Simulation summary

formula & space group & case & method & remark & result \\
\hline
trigonal BaOSZn & P3m1, No. 156 & (11$\bar{2}$0) surface plane, 6.0 Å film & hybrid DFT (HSE06) & - & average nearest-neighbor distance 2.130 Å; film thickness (nucleus to nucleus) 4.174 Å; shortest nearest-neighbor distance 1.838 Å \\
Rh$_{5}$Zn & - & thin (101)-oriented layer, about 10 Å thick ({331} on the underlying cubic axes) & hybrid DFT (HSE06) & - & work function Φ 4.62 eV \\
ZrTaSnSe6 & Cm & sheet, 2 layers & r2SCAN+D3(BJ) & - & N(E) within ~0.2 eV of E$_{F}$ 0.243 states/eV per atom \\
tetragonal CuMo$_{4}$Nb$_{5}$ & P4/mmm, No. 123 & (110) surface plane, 9.1 Å film & DFT-PBEsol & - & N(E) within ~0.2 eV of E$_{F}$ 1.008 states/eV per atom \\
Mg3FeAl9Si5 & P31m & Bi substituting for Si (site 2 of 2), 1 in 15 & BLYP & - & N(E) within ~0.4 eV of E$_{F}$ 0.250 states/eV per atom \\
rhombohedral Co$_{2}$LaRu & R3m, No. 160 & (11$\bar{2}$0) surface plane, 8.3 Å film & r2SCAN+rVV10 & - & work function Φ 3.66 eV \\
orthorhombic BaCu$_{3}$O$_{4}$ & Cmmm, No. 65 & In dopant on a Cu site (In$_{Cu}$) (site 2 of 2), 1 in 12 & DFT-PBEsol & - & N(E) within ~0.4 eV of E$_{F}$ 0.293 states/eV per atom; total spin magnetic moment of the cell 0.044 μB; maximum site-projected spin moment 0.381 μB \\
tetragonal ordered W$_{1.5}$Mo$_{0.5}$CuAl$_{5}$ & P4/mmm, No. 123 & neutral vacant W site (Va$_{W}$) (next to 8 Al and 4 Cu), 32-atom cell & DFT-PBEsol & - & N(E) within ~0.4 eV of E$_{F}$ 0.258 states/eV per atom \\
trigonal PtSe$_{4}$Sn & P$\bar{3}$m1, No. 164 & Bi dopant on a Se site (Bi$_{Se}$) (site 4 of 4), 1 in 24 & DFT (LDA) & - & N(E) within ~0.4 eV of E$_{F}$ 0.321 states/eV per atom \\
monoclinic Sc$_{2}$SiTe$_{5}$Y$_{3}$ & C2/m, No. 12 & - & MACE-MPA-0 (machine-learned potential) & - & average volume per atom 30.0 Å3/atom \\
tetragonal MnRhZr$_{2}$ & P4/mmm, No. 123 & (110) surface plane, 11.3 Å film & hybrid DFT (HSE06) & doubtful & work function Φ 3.92 eV \\
tetragonal MgNiSi & P4/nmm, No. 129 & Au dopant on a Ni site (Au$_{Ni}$), 1 in 8 & r2SCAN+rVV10 & - & N(E) within ~0.4 eV of E$_{F}$ 0.475 states/eV per atom \\